Computed values

Q: What does SevenNet-0+D3(BJ) (machine-learned potential) give for Mg4HgZnO6 (C2/m)?
A: The lowest optical phonon at the zone centre (negative if imaginary) is 11.24 cm⁻¹.

Task: estimate the DFT-PBEsol result for Y2H2SOSe2 (Pm) (remark: doubtful).
Answer: mean electron effective mass 0.93 electron masses

Q: What does PET-OMat-S (machine-learned potential) give for CaYPt4Zn2 (P-6m2)?
A: The volume is 19.3 Å³ per atom.

Task: estimate the rVV10 result for ZrVS3Se (P3m1).
Answer: bulk modulus 39 GPa

Task: estimate the DFT-PBEsol result for Ba3Sr3As4P2 (P-62m).
Answer: lowest optical phonon at the zone centre (negative if imaginary) 71.33 cm⁻¹

Q: What does DFT-PBEsol give for In3AlSb2As2 (C2) (pressurized to 1.5 GPa)?
A: The volume is 28.9 Å³ per atom.

Q: What does DFT-PBEsol give for MoRu3Al2 (P4/mmm)?
A: The lowest optical phonon at the zone centre (negative if imaginary) is 121.2 cm⁻¹.

Task: estimate the MN15 result for CuSnF6 (P-1) (-4.5% uniaxial strain along [010]).
Answer: calculated band gap 6.70 eV

Q: What does DFT-PBEsol give for TaZrV2N4 (Pmm2)?
A: The volume is 9.9 Å³ per atom.

Q: What does DFT-PBEsol give for GdSiO (C2/m) (-2% uniaxial strain along [11-20])?
A: The highest zone-centre vibration of the computed cell is 495.3 cm⁻¹, the largest spin moment on one atom is 6.795 μB, the energy relative to the unstrained cell is 3.616 meV/atom and the uniaxial stress, positive in tension is -3.341 GPa.

Task: estimate the DFT-PBEsol result for Ga2Al3P5 (I-4m2) (at 3 GPa).
Answer: lattice constant a 3.819 Å, lattice constant c 26.98 Å, density 3.167 g/cm³, mean distance to the nearest neighbour 2.337 Å and mean distance from the Ga site to its 4 nearest neighbours 2.334 Å

Task: estimate the PET-OMAD-S (machine-learned potential) result for CaAl2Te4 (I422).
Answer: lowest optical phonon at the zone centre (negative if imaginary) 46.99 cm⁻¹

Task: estimate the DFT-PBEsol result for Ta5NbN6 (P-6).
Answer: formation energy -1.34 eV per atom

Q: What does optB88-vdW give for Ba2Se3S (P1)?
A: The formation energy is -1.53 eV per atom.

Task: estimate the DFT (r2SCAN) result for Ag7Al (Fm-3m).
Answer: density of states within about 0.2 eV of the Fermi level 0.211 states/eV per atom

Q: What does DFT-PBEsol give for TaNbMn (Imma)?
A: The lattice constant a is 5.128 Å, the lattice constant b is 5.257 Å, the lattice constant c is 6.898 Å, the density is 11.74 g/cm³ and the mean distance to the nearest neighbour is 2.624 Å.

Q: What does DFT (LDA) give for BiSbSSe2 (P3m1)?
A: The bulk modulus is 39 GPa.

Q: What does r2SCANh give for Hf3Se2S3Te (P1) (remark: doubtful: it includes the strain energy of another functional's geometry)?
A: The energy of mixing from Hf3Se5Te and Hf3S5Te in the R3 structure is 0.128 meV/atom.

Q: What does DFT (LDA) give for HfPtZn4 (P6/mmm)?
A: The density of states within about 0.2 eV of the Fermi level is 0.267 states/eV per atom.

Q: What does DFT-PBEsol give for PbMgCd2TeSSe2 (P1)?
A: The mean electronic relative permittivity is 7.802 and the long-wavelength refractive index (mean over directions) is 2.793.

Q: What does PBE0 give for MgHgZn2Te4 (P3m1) (ε_biax = -1% in the (0001) plane) (remark: without LO-TO splitting)?
A: The highest zone-center phonon frequency is 277 cm⁻¹.

Task: estimate the r2SCAN+rVV10 result for Sc4HfNbCo6 (I4/mmm).
Answer: density of states within about 0.4 eV of the Fermi level 0.417 states/eV per atom, spin polarisation near the Fermi level 51.68 % and largest spin moment on one atom 1.250 μB

Q: What does PET-MAD-S 1.6 (machine-learned potential) give for TaNb2Au6 (R-3m)?
A: The shear modulus (Hill average) is 56.05 GPa, the Young's modulus (Hill average) is 151.7 GPa, the highest zone-centre vibration of the computed cell is 182.9 cm⁻¹, the energy of mixing from NbAu2 and TaAu2 in the P6/mmm structure is 0.553 meV/atom, the Poisson's ratio (Hill average) is 0.353 and the longitudinal speed of sound in a polycrystal is 3.853 km/s.

In experiments on ZrSe3 (P21/m), the optical gap is 1.25 eV (ZrSe3 type).
Q: What does HSE06+D3(BJ) give for zirconium triselenide (ZrSe3) (P21/m)?
A: The calculated band gap is 0.66 eV.

Q: What does DFT-PBEsol give for NaLaHf2O6 (R3)?
A: The volume is 13.2 Å³ per atom.

Task: estimate the hybrid DFT (HSE06) result for Rb3NbSeTe3 (R3m) (ε_biax = +2.4% in the (0001) plane).
Answer: calculated band gap 1.97 eV

Task: estimate the DFT (r2SCAN) result for In2AlP3 (P63mc).
Answer: calculated band gap 1.62 eV

Q: What does DFT (LDA) give for La2YGa (P4/mmm) (at the lattice parameters of La2YSn)?
A: The mean Fermi velocity is 2.618 10⁵ m/s.

Q: What does DFT-PBEsol give for Ni3PdAg (C2/c) (remark: without LO-TO splitting)?
A: The highest zone-center phonon frequency is 277 cm⁻¹.

Q: What does optB88-vdW give for BiGaSb2S6 (R3m)?
A: The mean electron effective mass is 0.32 electron masses.

Task: estimate the hybrid DFT (HSE06) result for Sr3BaO4 (Pm-3m).
Answer: calculated smallest direct gap 3.915 eV

Q: What does DFT (LDA) give for K2MgBrClI2 (Immm) (remark: without LO-TO splitting)?
A: The highest zone-center phonon frequency is 317 cm⁻¹.